Computed values

Compound  Space group  Case  Functional  Remark  Result
amorphous In-Ga-Zn oxide (In:Ga:Zn = 10:1:1)  -  In atom (bonded to 6 O at 2.05 to 2.27 Å), defect-free, quenched sample 2  HSE06 on r2SCAN geometries  such values missed their lab check, which had only other elements; a learned potential made the glass  quadrupole coupling C_Q of ¹¹⁵In 110 MHz
Al  #225  Se_Al at the ISF on the (111) plane  PBEsol on rescaled r2SCAN geometries (VASP)  not checked against measurements; a lower structure may be missing  segregation energy (on the site nearest the fault plane, negative if bound) -0.130 eV
an extra Mo atom in amorphous HfSiO4  -  charge +2, Fermi level at mid-gap, mean over cells' lowest sites  r2SCAN  not checked against measurements; a learned potential made the glass  solution energy (against bulk Mo) 1.79 eV; solution energy (against a free Mo atom) -3.83 eV
rutile-type TiO2 with 1 In and 1 Sb substituted on the Ti sublattice per 8-formula-unit cell  -  lowest arrangement found, stress-free, space group Cm, the ideal rutile cell's axes a ≤ b, single domain at 0 K and fixed strain  PBEsol  the same calculation in r2SCAN+rVV10 missed its lab check; the cell is polar, so this may be a frozen ferroelectric's response; undoped rutile TiO2 comes out much too soft  permittivity between fields of ±1 MV/cm (along c) 163; polarization induced by 1 MV/cm (along c, in the stiffer sense) 9.42 μC/cm²; energy density stored at 1 MV/cm (along c, in the stiffer sense) 4.25 J/cm³; polarization induced by 1 MV/cm (along c, in the softer sense) 19.30 μC/cm²; energy density stored at 1 MV/cm (along c, in the softer sense) 10.16 J/cm³
amorphous SiO2 surface with an OH density of 4.1 nm⁻²  -  H2 adsorbed on a full inhibitor layer of HCOOH (bound by HCOOH + OH* → CHO2* + H2O; 4.1 per nm²), 1.45 nm² cell, gas at 10 Pa  transition-state theory on optB88-vdW//r2SCAN+rVV10  r2SCAN+rVV10 missed its lab check on layers' densities and losses; one patch of a glass that a learned potential made; the slab has a lower form  log10 of the equilibrium fractional coverage by the intact molecule, ignoring reactions (250 °C) -7.1
GaMe3 adsorbed on Ge(100)-(2×1), with one Cl on each dimer atom  -  coverage 0.78 per nm², intact  r2SCAN+rVV10  not checked against measurements; at best metastable, as a reacted form is lower in r2SCAN+rVV10  adsorption energy (negative if bound) -0.37 eV
bare Mo(110) slab  -  reaction [C4H9O3P]H* + MoO2Cl2 → [C4H9O3P]MoO2Cl* + HCl at a full inhibitor layer of butylphosphonic acid (bound by BuPO3H2 → PC4H10O3* + ½ H2; 5.9 per nm²), less one molecule per cell,, 1.54 nm² cell  rev-vdW-DF2//r2SCAN+rVV10  not checked against measurements; from a constrained structure, not a true saddle; the reference layer relaxed to a lower form  transition-state energy (relative to the separated reactants) 1.45 eV
baddeleyite (ZrO2)  -  H(i)–O(i) complex, charge -1, C1 symmetry, local vibrational mode: the 2nd highest of 3, a bend or wag of H across its bond to O  PBEsol at r2SCAN's lattice  -  harmonic wavenumber 961 cm-1